crystal & symmetry & theory & Hf–Sb nearest-neighbor distance [Å] & Li–Sb nearest-neighbor distance [Å] & Cs–Sb nearest-neighbor distance [Å] \\
\hline
Cs2LiHfSb2 & Ibam & r2SCAN+rVV10 & 2.86 & 2.98 & 3.81 \\